Calculated properties

Li2Ca7TlN2 (Cmmm) by r²SCAN -> intensity reflection coefficient at 450 nm 24 %, intensity reflection coefficient at 550 nm 28 %, intensity reflection coefficient at 633 nm 29 %, intensity reflection coefficient at 650 nm 27 %
TiNbPt2 (P4/mmm) by r²SCAN -> intensity reflection coefficient at 450 nm 53 %, intensity reflection coefficient at 550 nm 59 %, intensity reflection coefficient at 633 nm 64 %, intensity reflection coefficient at 650 nm 64 %
RhTe (P21/c) by r²SCAN -> intensity reflection coefficient at 450 nm 52 %, intensity reflection coefficient at 550 nm 52 %, intensity reflection coefficient at 633 nm 55 %, intensity reflection coefficient at 650 nm 55 %
BaAgInSn2 (I-4m2) by r²SCAN -> intensity reflection coefficient at 450 nm 55 %, intensity reflection coefficient at 550 nm 57 %, intensity reflection coefficient at 633 nm 57 %, intensity reflection coefficient at 650 nm 55 %
CaYTe2 (R-3m) by r2SCAN+rVV10 -> intensity reflection coefficient at 450 nm 21 %, intensity reflection coefficient at 550 nm 13 %, intensity reflection coefficient at 633 nm 10 %, intensity reflection coefficient at 650 nm 10 %
BaSrAgGe3 (Fmmm) by r²SCAN -> intensity reflection coefficient at 450 nm 40 %, intensity reflection coefficient at 550 nm 44 %, intensity reflection coefficient at 633 nm 45 %, intensity reflection coefficient at 650 nm 44 %
PdAl5 (I4/mcm) by r²SCAN -> intensity reflection coefficient at 450 nm 68 %, intensity reflection coefficient at 550 nm 67 %, intensity reflection coefficient at 633 nm 64 %, intensity reflection coefficient at 650 nm 65 %
Hf3Mn2Cu (P4/mmm) by r²SCAN -> intensity reflection coefficient at 450 nm 40 %, intensity reflection coefficient at 550 nm 44 %, intensity reflection coefficient at 633 nm 45 %, intensity reflection coefficient at 650 nm 47 %
MgPd5Zn6 (Immm) by r²SCAN -> intensity reflection coefficient at 450 nm 41 %, intensity reflection coefficient at 550 nm 59 %, intensity reflection coefficient at 633 nm 74 %, intensity reflection coefficient at 650 nm 75 %
Y2Rh3CuGe4 (P-4m2) by r²SCAN -> intensity reflection coefficient at 450 nm 39 %, intensity reflection coefficient at 550 nm 45 %, intensity reflection coefficient at 633 nm 56 %, intensity reflection coefficient at 650 nm 58 %
La5ZnGa4 (P4/mmm) by r²SCAN -> intensity reflection coefficient at 450 nm 62 %, intensity reflection coefficient at 550 nm 63 %, intensity reflection coefficient at 633 nm 58 %, intensity reflection coefficient at 650 nm 59 %
Sc4Ru2ZnGa (R-3m) by r²SCAN -> intensity reflection coefficient at 450 nm 46 %, intensity reflection coefficient at 550 nm 45 %, intensity reflection coefficient at 633 nm 40 %, intensity reflection coefficient at 650 nm 39 %